| Compound | Case | Functional | Remark | Thermochemical onset at 0 K [eV] |
|---|---|---|---|---|
| the gas-phase ion-pair formation e⁻ + CHF2OCH3 → CH3OCF2⁺ + H⁻ + e⁻ | parent molecule: difluoromethyl methyl ether | CCSD(T)//ωB97X-D3(BJ) | not checked against measurements | 10.91 |